formula	space group	system	functional	result
NbHg6	Fm-3m, #225	lattice fixed to that of CrHg6	PBEsol	mean distance to the nearest neighbour 3.036 Å; mean distance from the Nb site to its 12 nearest neighbours 3.036 Å
In4N2PSb	Cm, #8	biaxially strained by +2% in the (001) plane, cell otherwise fixed	r²SCAN	mean distance to the nearest neighbour 2.327 Å; shortest distance from Sb to its first shell of neighbours 2.734 Å; longest distance from Sb to its first shell of neighbours 2.872 Å
ordered ZnGeSe1.5Te1.5	Cm, #8	lattice fixed to that of Zn2Si2Se3Te3	PBE+D3(BJ)	mean distance to the nearest neighbour 2.513 Å; mean distance from the Ge site to its 5 nearest neighbours 2.660 Å
CaCu2O2	I41/amd, #141	lattice fixed to that of SrCu2O2	PBE	mean distance to the nearest neighbour 1.996 Å; mean distance from the Ca site to its 6 nearest neighbours 2.655 Å
Hf2GeNbO8	Amm2, #38	lattice fixed to that of Hf2ZrNbO8	PBEsol	mean distance to the nearest neighbour 2.016 Å; mean distance from the Ge site to its 8 nearest neighbours 2.271 Å
hexagonal Ti3Sn	-	strained +3% in shear between [11-20] and [0001]	PBEsol	mean distance to the nearest neighbour 2.831 Å; shortest distance from Ti to its first shell of neighbours 2.807 Å; longest distance from Ti to its first shell of neighbours 2.969 Å
montroydite (HgO)	Pnma	+0.75% shear strain between [001] and [100]	PBE+D3(BJ)	mean distance to the nearest neighbour 2.066 Å; shortest distance from Hg to its first shell of neighbours 2.065 Å; longest distance from Hg to its first shell of neighbours 2.073 Å
Bi2O2Se	I4/mmm	+3.6% biaxial strain in the (110) plane, other dimensions held	PBEsol	mean distance to the nearest neighbour 2.540 Å; shortest distance from O to its first shell of neighbours 2.344 Å; longest distance from O to its first shell of neighbours 2.344 Å
Ba3AlAs3	Cmce	+1.5% shear strain between [010] and [001]	PBE	mean distance to the nearest neighbour 2.882 Å; shortest distance from As to its first shell of neighbours 2.532 Å; longest distance from As to its first shell of neighbours 2.551 Å
AlHf2VO8	I-4, #82	biaxially strained by +3.6% in the (001) plane, cell otherwise fixed	PBE	mean distance to the nearest neighbour 1.890 Å; shortest distance from V to its first shell of neighbours 1.774 Å; longest distance from V to its first shell of neighbours 1.774 Å
ordered Sc0.6Al0.4N	R-3m, #166	biaxially strained by +2.4% in the (0001) plane, cell otherwise fixed	PBEsol	mean distance to the nearest neighbour 2.172 Å; shortest distance from Sc to its first shell of neighbours 2.227 Å; longest distance from Sc to its first shell of neighbours 2.232 Å
Ba2SnO4	I4/mmm, #139	lattice fixed to that of Ba2PbO4	PBE	mean distance to the nearest neighbour 2.294 Å; mean distance from the Sn site to its 6 nearest neighbours 2.157 Å
EuGeN2	P3m1	on the lattice of EuSnN2	PBE	mean distance to the nearest neighbour 2.075 Å; mean distance from the Ge site to its 4 nearest neighbours 2.148 Å
ZrTiO4	I-4m2	-3% biaxial strain in the (001) plane, other dimensions held	PBEsol	mean distance to the nearest neighbour 1.938 Å; shortest distance from Ti to its first shell of neighbours 1.920 Å; longest distance from Ti to its first shell of neighbours 1.948 Å
SnBrI	-	2D form, lattice fixed to that of PbBrI	PBEsol	mean distance to the nearest neighbour 3.053 Å; height between the outermost atoms 3.390 Å; mean distance from the Sn site to its 6 nearest neighbours 3.083 Å
FeGeO3	C2/c, #15	biaxially strained by +3% in the (001) plane, cell otherwise fixed	PBE	mean distance to the nearest neighbour 1.835 Å; shortest distance from Fe to its first shell of neighbours 1.969 Å; longest distance from Fe to its first shell of neighbours 2.383 Å